Computed values

- NiGeO₃ in R-3, R-3-ordered, unlike-pair fraction 62%: PET-OMat-S (machine-learned potential) (remark: not the ground state) second-order elastic constant C44 54.97 GPa, highest Γ-point phonon frequency of the simulation cell 707.5 cm⁻¹, total energy with respect to the R-3 configuration with 25% unlike-atom pairs 149.7 meV atom⁻¹, Voigt-Reuss-Hill Poisson ratio ν_VRH 0.345, polycrystalline P-wave velocity 6.316 km/s, transverse wave speed c_T in a polycrystalline solid 3.071 km/s